Simulation summary

When tetrakis(dimethylamido)hafnium adsorbed on a full inhibitor layer of C6H6 (bound by C6H6 → C6H5* + ½ H2; 2.7 per nm²) on bare (110) face of tungsten (1.48 nm² of surface per supercell) is calculated with r2SCAN+rVV10, the minimum interatomic distance between Hf of the adsorbed molecule and C of the inhibitor layer is 3.66 Å, the height of the precursor Hf atom above the topmost heavy atom of the undisturbed layer is 3.4 Å and the net Bader charge of the adsorbed molecule is 0.01 e.